DFT results

Crystal; Space group; System; Theory; Remark; Result
ordered Cs1.75Rb0.25SnBr1.5Cl4.5; No. 35; -; DFT (r2SCAN); -; "density 3.65 g/cm³; energy above competing phases 4 meV/atom; cohesive energy 3.09 eV/atom"
RhB; F-43m; -; r2SCAN+rVV10; -; "shear modulus 41.6 GPa; Young's modulus 117 GPa"
CaSnN2; No. 166; wavelength: 355, thickness: 2000, diameter: 50, bias: 3, gap: HSE06, bands: semilocal; HSE06, with r2SCAN's spin-orbit correction; -; computed band gap in the photodiode 2.85 eV
Be2GeO4; No. 58; -; Boltzmann equation in r2SCAN; -; "share of the lattice thermal conductivity that is tunnelling between modes at 300 K by the Boltzmann equation in r2SCAN 2.32 %; ratio of the best direction's lattice thermal conductivity to the worst's at 300 K by the Boltzmann equation in r2SCAN 2.80; lattice thermal conductivity in its worst direction at 300 K by the Boltzmann equation in r2SCAN 14.41 W/(m K); mean width of the phonons, as a share of their frequency, at 300 K by the Boltzmann equation in r2SCAN 1.67 %; mean lattice thermal conductivity at 300 K by the Boltzmann equation in r2SCAN 23.89 W/(m K)"
Mg3B5C; No. 155; -; DFT (r2SCAN); -; net magnetic moment 0.0 μB/atom
AcBeSi (10-12) surface; No. 194; -; DFT (r2SCAN); -; surface energy 1.1 J/m2
Sc3SiB5; Amm2; -; DFT (r2SCAN); -; phonon-limited resistivity at 300 K along the best direction in r2SCAN, with any correction for spin-orbit coupling 9.73 μΩ cm
Hg2TaNbH2S4; P-6m2; -; hybrid DFT (HSE06); -; computed band gap 0.5 eV
Zr2Se3; No. 167; -; DFT (r2SCAN); -; "density 5.73 g/cm³; energy above competing phases 83 meV/atom; cohesive energy 5.30 eV/atom; states at Fermi level 0.38 per eV per atom"
Mg2Ni20GeB6; Fm-3m; -; DFT (r2SCAN); -; "shear modulus 92 GPa; Young's modulus 241 GPa"
Be2Si3C4; No. 115; -; DFT (r2SCAN); -; formation energy -0.2 eV/atom
Be3WN4; P-43m; (110) surface; DFT (r2SCAN); -; surface energy 2.2 J/m2
CsRbMgGeTe4; No. 5; -; r2SCAN+rVV10; -; "density 4.32 g/cm³; energy above competing phases 27 meV/atom; cohesive energy 3.03 eV/atom"
CrVO4-type vanadium(III) orthophosphate; -; temperature: 300; Boltzmann equation in r2SCAN; -; "mean width of the phonons, as a share of their frequency, at 300 K by the Boltzmann equation in r2SCAN 0.86 %; share of the lattice thermal conductivity that is tunnelling between modes at 300 K by the Boltzmann equation in r2SCAN 1.19 %"
Nb6AuIn; No. 210; -; DFT (r2SCAN); -; volume 18 Å³/atom
ordered Cd0.5Zn0.5Te; No. 115; -; r2SCAN+rVV10; -; formation energy -0.5 eV/atom
BaHg5 (11-20) surface; No. 191; -; DFT (PBEsol); -; surface energy 0.4 J/m2
Fe5Co2Sn; No. 166; -; DFT (r2SCAN); -; formation energy 0.0 eV/atom
FePt2SbO8; No. 65; temperature: 300; Boltzmann equation in PET-OMat, on a structure that the potential relaxed and DFT didn't; -; "share of the lattice thermal conductivity that is tunnelling between modes at 300 K by the Boltzmann equation in a learned potential 1.40 %; share of the heat-carrying phonons' scattering that is by four-phonon collisions at 300 K by the Boltzmann equation in a learned potential 17.8 %; free path beyond which half of the heat is carried at 300 K by the Boltzmann equation in a learned potential 52.7 nm; lattice thermal conductivity along a at 300 K by the Boltzmann equation in a learned potential 16.30 W/(m K); lattice thermal conductivity along b at 300 K by the Boltzmann equation in a learned potential 16.47 W/(m K); lattice thermal conductivity along c at 300 K by the Boltzmann equation in a learned potential 40.80 W/(m K)"
BiRh3O6; C2/m; -; DFT (r2SCAN); -; net magnetic moment 0.0 μB/atom
SrCuBSe3; P63/m; -; hybrid DFT (HSE06); without LO-TO splitting; highest zone-center phonon frequency 744 cm-1
Cs5V2Se6 (0 0 1) surface; No. 12; -; DFT (PBEsol); perhaps lowered by a distortion; surface energy 0.1 J/m2
Ge2Te3; R-3m; -; DFT (PBEsol); -; formation energy 0.0 eV/atom
Cs2Cd2Te3; C2/c; -; r2SCAN+rVV10; -; "density 5.10 g/cm³; energy above competing phases 37 meV/atom; cohesive energy 2.59 eV/atom"
ScSnS3; No. 151; -; DFT (r2SCAN); -; "density 3.56 g/cm³; energy above competing phases 52 meV/atom; cohesive energy 4.52 eV/atom"
Cd11Ge2Te11; Pmm2; -; r2SCAN+rVV10; -; net magnetic moment 0.0 μB/atom
AlIr5V6O24; Cmm2; -; r2SCAN+U; -; bulk modulus 262 GPa
Fe2VAl; No. 119; -; DFT (r2SCAN); -; net magnetic moment 0.8 μB/atom
CuNbO3; No. 161; -; r2SCAN+U; -; "shear modulus 41.6 GPa; Young's modulus 115 GPa"
MgGa6SiO12; No. 148; -; DFT (r2SCAN); -; "shear modulus 89 GPa; Young's modulus 235 GPa"
MgSnP2 (1 0 2) surface; No. 115; -; DFT (r2SCAN); may be polar; surface energy 0.8 J/m2
Sc6Au5 (1 0 0) surface; No. 71; -; DFT (r2SCAN); -; surface energy 1.2 J/m2